Within mBJ, Na6AsPSe8 (P-4, #81) (biaxial ε∥ = +1.5%, (001) plane) is found to have a calculated electronic band gap of 1.51 eV.
Within PET-OMat-S (machine-learned potential), MoVSi4 (Cmmm, #65) (remark: without LO-TO splitting) is found to have a highest optical phonon frequency at Γ of 409 cm-1.
ordered In0.5Al1.5O3 (Cm, #8) was studied in HSE06@PBE, where its calculated electronic band gap equals 4.99 eV.
Experiment gives BaBrI (Pnma) a density of 5.2 g/cm³ (single crystal, Eu-doped). Within PBEsol, BaBrI (F-43m, #216) is found to have a length of lattice vector a of 7.928 Å, a volumetric mass density of 4.587 g/cm³, an average nearest-neighbour interatomic distance of 3.433 Å, a minimum distance from I to its nearest neighbors of 3.433 Å and a distance from I to its farthest first-shell neighbor of 3.433 Å.
layered perovskite MoSr2O4 (+2.4% strain applied along the [110] axis) was studied in PET-MAD-S 1.6 (machine-learned potential), where its volume per atom equals 14.1 Å³ per atom.
LaNaSbI (P4/mmm, #123) was studied in PBE, where its G_Hill equals 18.43 GPa, its Young's modulus (Voigt–Reuss–Hill average) equals 46.68 GPa, its single-crystal elastic constant C11 equals 64.34 GPa, its single-crystal elastic constant C12 equals 36.39 GPa, its single-crystal elastic constant C13 equals 10.66 GPa and its single-crystal elastic constant C33 equals 60.70 GPa.
MgSnPbBr6 (P312) (at 8 GPa) was studied in PBEsol, where its volume per atom equals 26.3 Å³ per atom.
Within PBEsol, an atomically thin sheet of LaCeTe6 (under an in-plane biaxial strain of -0.5%) is found to have a work function φ of 4.71 eV.
Within PET-OMAD-S (machine-learned potential), an atomically thin sheet of MoSSe (under an in-plane biaxial strain of +1%) is found to have a total energy per atom referenced to zero strain of 2.836 meV/atom and an average in-plane stress (tensile positive) of 1.517 N/m.
Bi3Al2In (P3m1, #156) was studied in PBEsol (remark: doubtful: the k-mesh, or the interpolation on it, may be too coarse), where its G_Hill equals 12.71 GPa, its Young's modulus (Voigt–Reuss–Hill average) equals 34.51 GPa, its single-crystal elastic constant C11 equals 55.90 GPa, its single-crystal elastic constant C12 equals 40.29 GPa, its Voigt-Reuss-Hill Poisson ratio ν_VRH equals 0.357 and its polycrystalline P-wave velocity equals 2.971 km/s.
Fe2Co2N (P4/mmm) (-1.6% biaxial strain in the (001) plane) was studied in MACE-MPA-0 (machine-learned potential), where its volume per atom equals 10.3 Å³ per atom.
Fe3Al (Fm-3m) was studied in MEAM (force field), where its lowest zone-center optical phonon frequency (negative if imaginary) equals 232.3 cm-1.
α-HScO2 (Pnma, #62) was studied in PBE, where its volume per atom equals 10.1 Å³ per atom.
Within PBE, MoVHf2Si4 (Pmmm, #47) is found to have a formation energy of -0.25 eV atom⁻¹.
Within LAK, WTi3Si4 (Pmm2) is found to have a volume per atom of 14.9 Å³ per atom.
Within revPBE+D3(BJ), Ba2SbI (P4/mmm, #123) (biaxial ε∥ = +2.4%, (001) plane) is found to have a lowest zone-center optical phonon frequency (negative if imaginary) of 32.80 cm-1.